First-principles data

SCAN+rVV10 predicts that Ag1 Au3 Ca2 Ge2 S8 [P2] (remark: doubtful: it includes the strain energy of another functional's geometry) has a ΔE_mix vs. I222 CaAg2GeS4 and I222 CaAu2GeS4 of 7.756 meV atom⁻¹. r2SCAN predicts that Ag3 Au1 Ca2 Ge2 S8 [P2] (remark: doubtful: the cell and its end members may not have kept one structure) has a ΔE_mix vs. I222 CaAg2GeS4 and I222 CaAu2GeS4 of 5.462 meV atom⁻¹.